B2 HoRh(100)/spinel magnesium scandium sulfide (100) by r2SCAN+rVV10 (remark: this method failed a lab check: work of separation) => work of separation 2.10 J/m2
cubic ruthenium aluminide (100)/rock-salt nickel oxide (100) by r2SCAN+rVV10 (remark: this method failed a lab check: work of separation) => work of separation 3.63 J/m2